Calculated properties

* TaNi5 intermetallic in No. 65, on the lattice of VNi5: HISS calculated E_gap 0.00 eV
* t-Se, -2.25% biaxial strain in the (10-10) plane: vdW-DF2 lowest Γ-point phonon frequency excluding acoustic modes (imaginary reported as negative) 95.65 1/cm